DFT-PBE predicts that Y₄Sb₂Se₃ (space group P-43m) (in the Y₄Sb₂Te₃ lattice) has a mean nearest-neighbor separation of 2.977 Å and an average Se-site bond length (4 nearest neighbors) of 3.036 Å.

DFT-PBE predicts that BaSrF₂Cl₂ (space group Imma) (under uniaxial strain of +1% in the [010] direction, other dimensions fixed) has a mean nearest-neighbor separation of 2.774 Å, a shortest Ba–neighbor distance in the first coordination shell of 2.686 Å and a maximum distance from Ba to its first-shell neighbors of 2.686 Å.

DFT-PBEsol gives K₂AgMnF₆ (space group Fm-3m) (in the Rb₂AgMnF₆ lattice) a mean nearest-neighbor separation of 2.203 Å and an average K-site bond length (12 nearest neighbors) of 3.036 Å.

DFT-r2SCAN predicts that Y₂Sc₂AlInN₆ (space group P2/m) (-4.5% (001) biaxial strain, out-of-plane dimension fixed) has a mean nearest-neighbor separation of 2.203 Å, a shortest N–neighbor distance in the first coordination shell of 2.126 Å and a maximum distance from N to its first-shell neighbors of 2.313 Å.

DFT-PBEsol predicts that CuNi₄FeS₈ (space group F-43m) (under uniaxial strain of +2% in the [111] direction, other dimensions fixed) has a mean nearest-neighbor separation of 2.196 Å, a shortest Ni–neighbor distance in the first coordination shell of 2.252 Å and a maximum distance from Ni to its first-shell neighbors of 2.288 Å.

DFT-PBE gives Zr₂PtNiSn₂ (space group R3m) (under uniaxial strain of +3% in the [1-100] direction, other dimensions fixed) a mean nearest-neighbor separation of 2.696 Å, a shortest Ni–neighbor distance in the first coordination shell of 2.657 Å and a maximum distance from Ni to its first-shell neighbors of 2.787 Å.

DFT-r2SCAN predicts that Mg₃SnSe₂Te₂ (space group Pmmm) (under uniaxial strain of +2.25% in the [001] direction, other dimensions fixed) has a mean nearest-neighbor separation of 2.899 Å, a shortest Mg–neighbor distance in the first coordination shell of 2.830 Å and a maximum distance from Mg to its first-shell neighbors of 2.996 Å.

DFT-PBEsol gives TaNbN₂ (space group P-6m2) ([1-100]–[0001] shear strain: +1.8%) a mean nearest-neighbor separation of 2.176 Å, a shortest Ta–neighbor distance in the first coordination shell of 2.174 Å and a maximum distance from Ta to its first-shell neighbors of 2.211 Å.